First-principles data

Si(100)-(2×1), with one Br on each dimer atom, etch step (*Si)2(*SiBr)SiBr + Br2(g) → (*Si)2SiBr2 + *SiBr2 (Br2 breaking the Si-Si dimer bond), 1.18 nm² cell
functional: r²SCAN+rVV10
remark: this method missed its lab check on barriers; a ligand bridges two atoms, which the equation doesn't show; a lower path may exist
E_b,rev: 0.66 eV

hydroxylated α-cristobalite SiO2(101) (4.9 OH/nm², single silanols), etch step (*CH2)SiF2(CH3) + HF(g) + NH3(g) → *CH3 + NH3(g) + SiF3(CH3)(g) (HF breaking the last Si-C back bond, with NH3 as the proton's relay), cell area 1.63 nm²
functional: r²SCAN+rVV10
remark: this method missed its lab check on barriers; a higher saddle may lie on the way; the saddle covers only a later part of the step; the saddle covers only part of the step
reverse barrier from the adsorbed products: 2.05 eV

N DB with two Si back bonds near the Si3N4/(001) Si interface, 1.6 Å into the amorphous Si3N4 from interface 2, total charge +1, reaction: N-H → bare N + H in a nearby bond
functional: hybrid DFT (HSE06)
remark: one path at one site in one model; the atom ends bonded to another, not bare; a carrier stays in the bands, so the reacting atoms have another charge; not checked against measurements
E_TS − E_FS: 1.16 eV
energy of reaction (final minus initial state): 2.10 eV

Cl/Si0.5Ge0.5(100)-(2×1) at a coverage of one Cl on each dimer atom, etch step (*Ge)SiCl3 + *Ge-Cl → *Ge-*Ge + SiCl4(g), where the two that stay were already bonded before the step (SiCl4 leaving, with a neighbour's Cl; once the site has reacted with 2 HCl), Si center with bond distances of 2.03, 2.03 and 2.04 Å to Cl and 2.43 Å to Ge before reaction, 2.43 Å bond cleaved, 1.22 nm² simulation cell
functional: HSE06-D3(BJ)//r²SCAN+rVV10 with a ωB97M-V cluster correction
remark: r2SCAN+rVV10 missed its lab check on barriers; includes the strain of a crowded layer; may include the relief of strain in an etched pit; one random arrangement of the alloy
reverse barrier from the adsorbed products: 1.09 eV

InP(100)-(2×2), ending in P dimers with one H each, etch step *In + *PH2 + HF(g) → *In-F + PH3(g) (HF turning PH2 into PH3; once the site has reacted with 1 HF), 1.39 nm² supercell
functional: HSE06-D3(BJ)//r²SCAN+rVV10
remark: not checked against measurements; a spin crossing wasn't calculated; the product is barely a minimum
reverse barrier from the adsorbed products: -0.01 eV

chlorinated rutile TiO2(110) surface with 2.6 terminal and 2.6 bridging Cl atoms per nm², etch step *TiCl2 + HCl(g) → *TiCl2-Cl + H (on 1 O) (HCl splitting its H-Cl bond), site with one Ti having initial d(Ti–O) = 1.83, 1.84, 1.96, 2.01 Å and d(Ti–Cl) = 2.47, 2.50 Å, cell area 1.15 nm²
functional: HSE06-D3(BJ)//r²SCAN+rVV10
remark: not checked against measurements; a higher saddle may lie on the way; includes the strain of a crowded layer; other bonds change too; sensitive to the slab's thickness; the product isn't quite the equation's; the saddle covers only a later part of the step; the saddle covers only part of the step
E_b,rev: 1.01 eV

O vacancy near the amorphous HfO2/amorphous InGaZn4O7 interface, 0.6 Å into the amorphous InGaZn4O7 from interface 1, total charge +2, reaction: H in the O vacancy + H on a nearby anion → the vacancy + H2
functional: DFT (r2SCAN)
remark: one path at one site in one model; may include a change elsewhere in the stack; the end is hardly a minimum; the products have a lower arrangement; not checked against measurements
E_TS − E_FS: 0.03 eV
energy of reaction (final minus initial state): 0.74 eV

germanium dangling bond with three silicon neighbors near the interface between SiO2 and relaxed Si0.75Ge0.25(001), 0.5 Å into the Si0.75Ge0.25 from interface 2, total charge 0, reaction: Ge• + H2 → Ge-H + H
functional: DFT (r2SCAN)
remark: one path at one site in one model; the end was held apart, and is no minimum; a doubtful saddle; no saddle lies above both ends; the same calculation in HSE06 missed its lab check
E_TS − E_FS: 0.00 eV

adsorbate-free TiN(100), etch step *Ti + *NH2 + HF(g) → *Ti-F + NH3(g) (HF turning NH2 into NH3; once the site has reacted with 2 HF), 1.16 nm² supercell
functional: rev-vdW-DF2//r²SCAN+rVV10
remark: not checked against measurements; a barrierless path may exist; a higher saddle may lie on the way; its electronic state is in doubt; the saddle covers only a later part of the step; the saddle covers only part of the step
reverse barrier from the adsorbed products: 0.39 eV

regular O site near the interface between amorphous In3GaZn2O8 and amorphous Al2O3 on top of it, 3.9 Å into the amorphous In3GaZn2O8 from interface 1, total charge +1, reaction: O-H → H on another O, sought towards the channel's middle
functional: DFT (r2SCAN)
remark: one path at one site in one model; may include a change elsewhere in the stack; the products have a lower arrangement; not checked against measurements
E_TS − E_FS: 0.30 eV
energy of reaction (final minus initial state): 0.62 eV

SiO2-covered Si(110) capped with HfO2, Si dangling bond (backed by three Si, a centre of the Pb family) near the interface, 0.7 Å into the Si from interface 1, the upper (110) face of Si against SiO2, total charge 0, reaction: Si• + H2 → Si-H + H
functional: RPBE
remark: one path at one site in one model; the end was held apart, and is no minimum; a doubtful saddle; no saddle lies above both ends; the same calculation in HSE06 missed its lab check
E_TS − E_FS: 0.00 eV

clean Mo(110), reaction NMe2* + H* → HNMe2 (ligand's removal by adsorbed hydrogen; following HNMe2 → NMe2* + H*), 1.12 nm² supercell
functional: rev-vdW-DF2//r²SCAN+rVV10
remark: not checked against measurements; its electronic state is in doubt
reverse barrier from the adsorbed products: 0.82 eV